{"compound": "trigonal lithium hexafluoromanganate(IV) (Li2MnF6)", "space_group": "#164", "method": "r²SCAN", "net magnetization [Bohr magnetons per atom]": 0.33}
{"compound": "cubic La2CoTiO6", "space_group": "#225", "method": "LDA (VWN)", "net magnetization [Bohr magnetons per atom]": 0.10}
{"compound": "VO2", "space_group": "I4/mmm", "system": "+0.5% biaxial strain in the (100) plane", "method": "PBEsol", "net magnetization [Bohr magnetons per atom]": 0.32}
{"compound": "tetragonal manganese sulfide (MnS)", "space_group": "#119", "system": "(001) in-plane biaxial strain of -0.75%", "method": "PBEsol", "net magnetization [Bohr magnetons per atom]": 0.00}
{"compound": "FeSe", "space_group": "Cmme", "system": "-1.2% biaxial strain in the (001) plane", "method": "rev-vdW-DF2", "net magnetization [Bohr magnetons per atom]": 0.00}
{"compound": "Ge2MnSe4", "system": "sheet", "method": "rev-vdW-DF2", "net magnetization [Bohr magnetons per atom]": 0.40}
{"compound": "rhombohedral HfZr2CrF12", "space_group": "#166", "system": "with the lattice vectors of HfZr2MoF12", "method": "PBEsol", "net magnetization [Bohr magnetons per atom]": 0.18}
{"compound": "orthorhombic CsV3F10", "space_group": "#51", "method": "r²SCAN", "net magnetization [Bohr magnetons per atom]": 0.00}
{"compound": "orthorhombic iron(III) niobate (FeNbO4)", "space_group": "#63", "system": "with the lattice vectors of FeVO4", "method": "PBEsol", "net magnetization [Bohr magnetons per atom]": 0.72}
{"compound": "orthorhombic VNCl", "space_group": "#65", "system": "at 4 GPa", "method": "HSE06", "net magnetization [Bohr magnetons per atom]": 0.19}
{"compound": "tetragonal NiAgPt2", "space_group": "#123", "system": "with the lattice vectors of NiAgCu2", "method": "LDA", "net magnetization [Bohr magnetons per atom]": 0.00}
{"compound": "chromium(III) chloride (CrCl3)", "system": "ultrathin sheet, biaxial strain ε∥ = +3%", "method": "PBEsol+U", "net magnetization [Bohr magnetons per atom]": 0.75}